First-principles data

vapor-phase HI addition to MoO2F2 producing MoO(OH)F2I by PBE0-D3(BJ)//ωB97X-D3(BJ) (remark: not checked against measurements) → activation enthalpy at 298 K (from separated reactants, singlet path) 43.2 kJ/mol